Simulation summary

tetragonal Ga5PtIr4 (space group #123) / r2SCAN meta-GGA / unscreened plasma energy of free electrons 5.86 eV / least unscreened plasma energy over polarisations 5.58 eV / lowest plasmon 20.40 eV / plasmonic quality −ε1/ε2 at 633 nm 0.14 / sunlight absorbed by an opaque piece 41 % / daylight through a 10 nm film 35 %